First-principles data

Q: What does r²SCAN+rVV10//rev-vdW-DF2 give for H2 adsorbed on Mo(110) precovered with 1.8 CH2CHCH2 per nm² (1.12 nm² cell) (remark: the same calculation in rev-vdW-DF2 missed its lab check on clean surfaces)?
A: The surface binding energy of the adsorbate, Eb (negative if bound) is -0.49 eV.

Q: What does HSE06-D3//r²SCAN+rVV10 give for tBuOH adsorbed on hydroxylated anatase TiO2(001), with 4.7 terminal OH per nm² (coverage 0.78 per nm², intact) (remark: not checked against measurements; the real surface's reconstruction is left out)?
A: The adsorption energy, negative when adsorption is favourable is -0.92 eV.

Task: estimate the RPA@PBEsol//r²SCAN+rVV10 result for BCl3 adsorbed on the clean, buckled-dimer Ge(100)-p(2×2) surface (adsorbed without dissociation, 0.78/nm²) (remark: not checked against measurements; partly dissociated, with a bond stretched by over 18%; at best metastable, as a reacted form is lower in r2SCAN+rVV10).
Answer: adsorption energy, negative when adsorption is favourable -0.79 eV

Q: What does ωB97M-V//r²SCAN+rVV10 give for CHF3 adsorbed at the fluorinated (0001) face of α-Al2O3, 15.3 bridging F per square nanometre (adsorbed without dissociation, 0.73/nm²) (remark: not checked against measurements)?
A: The adsorption energy, negative when adsorption is favourable is -0.21 eV.

Q: What does ωB97M-V//r²SCAN+rVV10 give for the CH2F2 adsorption complex on OH-covered amorphous SiO2, with 4.1 OH groups/nm² (adsorbed without dissociation, 0.69/nm²) (remark: the same calculation in r2SCAN+rVV10 missed its lab check; one small patch, and a learned potential made the glass; the surface is metastable, as it has a lower form)?
A: The adsorption energy, negative when adsorption is favourable is -0.50 eV.

Q: What does r²SCAN+rVV10 give for GaMe3 adsorbed on Ru(0001), with a quarter layer of O in hcp hollows (2×2) (adsorbed without dissociation, 0.99/nm²) (remark: not checked against measurements; at best metastable, as a reacted form is lower in r2SCAN+rVV10)?
A: The adsorption energy, negative when adsorption is favourable is -1.27 eV.

Q: What does RPBE-D3//r²SCAN+rVV10 give for Ti(OiPr)4 adsorbed on hydroxylated monoclinic ZrO2(-111), with 4.5 bridging OH per nm² (adsorbed without dissociation, 0.56/nm²) (remark: not checked against measurements; a bond of the surface opens)?
A: The adsorption energy, negative when adsorption is favourable is -2.49 eV.

Q: What does RPBE-D3//r²SCAN+rVV10 give for HfBr4 adsorbed on OH-terminated 4H-SiC(0001), with one OH on each top Si atom (adsorbed without dissociation, 1.02/nm²) (remark: not checked against measurements; an idealized termination)?
A: The adsorption energy, negative when adsorption is favourable is -0.34 eV.

Task: estimate the ωB97M-V//r²SCAN+rVV10 result for CH2 adsorbed on Si(100)-(2×1) with one OH and one H per dimer, all OH on the same side of the row (adsorbed without dissociation, 0.85/nm²) (remark: not checked against measurements; at best metastable, as a reacted form is lower in r2SCAN+rVV10; a bond of the surface opens).
Answer: adsorption energy, negative when adsorption is favourable -1.50 eV

Q: What does vdW-DF2 give for SiH2Cl2 adsorbed on bare β-Mo2N(001) (coverage 0.69 per nm², intact) (remark: the same calculation in r2SCAN+rVV10 missed its lab check; the slab relaxes otherwise than in r2SCAN+rVV10; the surface is metastable, as it has a lower form; at best metastable, as a reacted form is lower in r2SCAN+rVV10)?
A: The adsorption energy, negative when adsorption is favourable is -1.50 eV.

Task: estimate the optB88-vdW//rev-vdW-DF2 result for Al(MeCp)I2 adsorbed on Al/Sc-terminated Al3Sc(111) (remark: the same calculation in rev-vdW-DF2 missed its lab check).
Answer: surface binding energy of the adsorbate, Eb (negative if bound) -2.58 eV and ΔEf [Al(s), CH4(g), HI(g), H2(g) reference] 1.55 eV

Task: estimate the optB88-vdW//rev-vdW-DF2 result for SiCl4 on Co/Si-terminated CoSi2(110) (remark: the same calculation in rev-vdW-DF2 missed its lab check).
Answer: surface binding energy of the adsorbate, Eb (negative if bound) -0.53 eV and E_form (ref. HCl(g), SiH4(g), H2(g)) -3.79 eV

Task: estimate the ωB97M-V//r²SCAN+rVV10 result for H2S/aminated m-HfO2(001) (3.8 μ-NH2 and 3.8 μ-OH per nm²) (adsorbed without dissociation, 0.95/nm²) (remark: not checked against measurements; the surface is metastable, as it has a lower form).
Answer: adsorption energy, negative when adsorption is favourable -0.50 eV

Q: What does HSE06-D3//r²SCAN+rVV10 give for Ti(OiPr)4 adsorbed on amorphous InGaZnO4 with 6.9 OH per nm² (adsorbed without dissociation, 0.43/nm²) (remark: not checked against measurements; partly dissociated, with a bond stretched by over 18%; one small patch, and a learned potential made the glass; the surface is metastable, as it has a lower form; a bond of the surface opens)?
A: The adsorption energy, negative when adsorption is favourable is -2.60 eV.

Task: estimate the HSE06-D3//r²SCAN+rVV10 result for HfCp(NMe2)3 adsorbed on bare AlN(10-10) (adsorbed without dissociation, 0.59/nm²) (remark: not checked against measurements; partly dissociated, with a bond stretched by over 18%; at best metastable, as a reacted form is lower in r2SCAN+rVV10).
Answer: adsorption energy, negative when adsorption is favourable -4.82 eV

Q: What does RPBE give for atomic Cl adsorbed on bare Ir(111) (coverage 0.98 per nm²) (remark: the same calculation in r2SCAN+rVV10 missed its lab check)?
A: The adsorption energy, negative when adsorption is favourable is -2.57 eV and the adsorption energy per half Cl2 molecule consumed, free Cl2 as reference is -1.27 eV.